Formula; Symmetry; Method; Remark; Result
DyYTi₄Co₄; #65; PBEsol; -; "density of states within about 0.4 eV of the Fermi level 1.312 states/eV per atom; spin polarisation near the Fermi level -35.57 %; largest spin moment on one atom 4.783 μB; energy of mixing from YTi2Co2 and DyTi2Co2 in the I4/mmm structure 0.061 meV/atom"
Sc₃Ir₂Sn; #123; LDA; -; density of states within about 0.4 eV of the Fermi level 0.464 states/eV per atom
CrFePt₂Pd₂Cu₂; #21; r2SCAN; not the ground state; "density of states within about 0.4 eV of the Fermi level 0.588 states/eV per atom; spin polarisation near the Fermi level 18.52 %; highest zone-centre vibration of the computed cell 254.9 cm⁻¹; largest spin moment on one atom 3.500 μB; energy of mixing from FePtPdCu and CrPtPdCu in the I-4m2 structure 10.11 meV/atom"
Ag₂PdSn; #123; optB88-vdW; -; density of states within about 0.4 eV of the Fermi level 0.397 states/eV per atom
MoWReS₅Te; #8; LAK; -; density of states within about 0.4 eV of the Fermi level 0.302 states/eV per atom
WNb3SSe7; P3m1; rVV10; -; "density of states within about 0.4 eV of the Fermi level 0.609 states/eV per atom; shear modulus (Hill average) 20.20 GPa; Young's modulus (Hill average) 53.01 GPa; elastic constant C11 142.4 GPa; elastic constant C12 45.34 GPa; elastic constant C13 13.39 GPa"
WZnAl₂; #69; LDA; -; density of states within about 0.4 eV of the Fermi level 0.109 states/eV per atom
Hf2TeSe; Imma; rVV10; -; "density of states within about 0.4 eV of the Fermi level 0.671 states/eV per atom; shear modulus (Hill average) 27.11 GPa; Young's modulus (Hill average) 67.96 GPa; highest zone-centre vibration of the computed cell 181.6 cm⁻¹; energy of mixing from HfTe and HfSe in the P4/nmm structure 11.29 meV/atom; Poisson's ratio (Hill average) 0.254"